{"compound": "gas-phase reaction CoF2 + H2 → CoHF + HF", "method": "PBE0-D3(BJ)", "remark": "not checked against measurements", "reaction enthalpy ΔHr at T = 298 K [kJ/mol]": 94.7, "reaction entropy at 298 K and 1 bar [J/(mol K)]": 25}
{"compound": "an In dangling bond (backed by two P and one O) near the interface of Al2O3 on In-terminated InP(001)", "system": "0.4 Å into the InP from interface 2, the lower cation-terminated (001) face of InP against Al2O3, total charge 0, reaction: among the atoms of In• + HF, a step that breaks In-O, In-O, Al-O and O-H and forms In-O, In-O, In-O and O-H", "method": "HSE06", "remark": "one path at one site in one model; not checked against measurements", "reaction energy from isolated reactants to isolated products [eV]": 0.91}
{"compound": "gaseous Sn(tBu)2(S2CNMe2)Cl", "system": "from the crystal with space group P21/c, 4 formula units per primitive cell, an ordered model of a disordered crystal", "method": "rev-vdW-DF2", "total dipole moment [D]": 6.05, "average Sn-Cl bond distance [Å]": 2.476, "average Sn-S bond distance [Å]": 2.673, "average Sn-C bond distance [Å]": 2.230}
{"compound": "single gas-phase pair of neutral Pd and In atoms", "system": "lowest electronic state found, the interaction energy over the bare nuclei's repulsion", "method": "scalar-relativistic r2SCAN", "remark": "not checked against measurements", "ratio of the interatomic potential to the unscreened nuclear Coulomb repulsion at 0.8 Å": 0.0153, "ratio of the interatomic potential to the unscreened nuclear Coulomb repulsion at 0.9 Å": 0.0107, "ratio of the interatomic potential to the unscreened nuclear Coulomb repulsion at 1 Å": 0.00768, "ratio of the interatomic potential to the unscreened nuclear Coulomb repulsion at 1.1 Å": 0.00549, "ratio of the interatomic potential to the unscreened nuclear Coulomb repulsion at 1.2 Å": 0.00392, "ratio of the interatomic potential to the unscreened nuclear Coulomb repulsion at 1.3 Å": 0.00275}
{"compound": "initially bare monoclinic HfO2(-111), after adsorbing 6.9 HCl per nm²", "system": "1.31 nm² cell", "method": "rev-vdW-DF2//r2SCAN+rVV10", "remark": "a rebuilt layer, which a real surface needn't reach", "shift of the vacuum level from the unmodified surface, relative to the potential deep in the slab [eV]": 1.30}
{"compound": "vacuum-separated HfO2 (001) slab containing 6 cation planes and constructed from the non-centrosymmetric orthorhombic structure (space group Pca2_1)", "system": "polar axis c, 1×2 cell, with 2 × (OH⁻ added on the positive face and H⁺ added on the negative face), doped with 1 Si for Hf per 52 Å² cell, dopants in the outermost cation layer at the polarization's negative face", "method": "r2SCAN+rVV10", "remark": "not checked against measurements; includes a lasting rearrangement of the host; sensitive to the arrangement of H; the k-mesh can miss a band edge", "ionisation energy of the positively polarised face [eV]": 6.83, "E_vac − E_VBM at the negative polar surface [eV]": 7.23, "EA of the positively polarized surface [eV]": 2.45, "Eea (negatively polarised face) [eV]": 2.85, "computed band gap Eg (counting any surface states) [eV]": 4.38}
{"compound": "aqueous conversion of [CrOF4(H2O)] (distorted octahedral, singlet) to [CrOF4] (square pyramidal, singlet)", "system": "balanced by liquid water", "method": "LC-ωPBE-D3(BJ)/SMD//B3LYP-D4 with no outer waters", "remark": "not checked against measurements", "standard Gibbs free energy change at 25 °C [kJ/mol]": -1.5}
{"compound": "gaseous OsOCl3⁺", "system": "triplet, cation of: trichlorooxoosmium", "method": "B2GP-PLYP-D3(BJ)//ωB97X-D3(BJ)", "remark": "the singlet is spin-contaminated, so the true gap is probably about twice this", "ΔE_elec(singlet − triplet) [eV]": 0.17}
{"compound": "single gas-phase pair of neutral Ar and Pb atoms", "system": "lowest electronic state found, head-on collision, by centre-of-mass energy", "method": "scalar-relativistic r2SCAN", "remark": "not checked against measurements", "distance of closest approach r0 at E = 300 eV [Å]": 0.882, "distance of closest approach r0 at E = 1000 eV [Å]": 0.634, "distance of closest approach r0 at E = 3000 eV [Å]": 0.4425}
{"compound": "the reaction HCO* → CH* + O* on Si-terminated IrSi(011) (axes b < a < c)", "method": "optB88-vdW//rev-vdW-DF2", "remark": "the same calculation in rev-vdW-DF2 missed its lab check", "transition-state energy relative to the adsorbed reactant [eV]": 1.15}
{"compound": "S adatom, Se side, on free-standing monolayer Janus 2H-MoSSe", "method": "rev-vdW-DF2", "stable defect charge q (EF = midgap) [e]": 0.00}
{"compound": "tetragonal Hf2Si (dihafnium silicide)", "space_group": "#140", "system": "V_Hf-V_Si divacancy", "method": "PBEsol + transition-state theory with r2SCAN vibrations", "remark": "the same calculation in r2SCAN missed its lab check on diffusion in compounds", "log10 Dd ∥ c (defect diffusivity in cm²/s, T = 300 °C)": -9.6}